compound	space group	case	theory	remark	²⁹Si Fermi contact term [MHz]	²⁹Si anisotropic hyperfine parameter b (with A∥ = a + 2b) [MHz]
4H-SiC	P63mc	Be on C's site, 4H polytype, charge -1, spin 1/2, on the quasi-cubic site of C, about Cs symmetry, nucleus: Si with 3 C at 1.88 to 1.92 Å and 1 Be at 2.02 Å, 2.02 Å from the atom with the most spin, mean of 2 alike	DD-PBE0 on HSE06 geometries	the isotropic part lacks core polarization	-146	-28.4